rhombohedral LaAlO3 in R-3c, F on O's site next to N on O's site, charge 0, atom: N with 2 Al at 1.88 to 1.91 Å and 4 La at 2.52 to 2.76 Å, part of the defect by r2SCAN ΔSCF (remark: such values missed their lab check) -> N 1s binding energy minus that of nitrogen substituting for oxygen in charge state -1 0.22 eV, N 1s initial-state CLS vs. N_O (q = -1) 0.22 eV, final-state contribution to the N 1s core-level shift relative to N on the O site in charge state -1 0.00 eV
hexagonal GaN, complex formed by F substituting for N and Mg substituting for Ga, charge -1, atom: N with 3 Ga at 1.88 to 1.92 Å and 1 Mg at 2.02 Å, 2.0 Å from the defect by HSE06 ΔSCF on r2SCAN geometries (remark: such values missed their lab check) -> EB(N 1s) − EB(N 1s, perfect crystal) -1.17 eV